Simulation summary

According to MACE-MPA-0 (machine-learned potential), cubic CaFeO3 has a volume of 11.5 Å³/atom. According to GFN1-xTB (tight binding), orthorhombic ordered InP0.875As0.125 in Fmm2 (+1% biaxial strain in the (001) plane) has an energy relative to the unstrained cell of 1.196 meV/atom and a mean in-plane stress, positive in tension of 0.719 GPa. At the MACE-MPA-0 (machine-learned potential) level, rhombohedral Hg2Mg5O7 in R-3m shows a lowest optical phonon at the zone centre (negative if imaginary) of -57.07 cm⁻¹. At the DFT-PBEsol level, 6H-ZnS in P63mc shows a theoretical band gap of 1.90 eV. In the lab, ZnS (P63mc) shows a band gap of 3.84 eV (6H).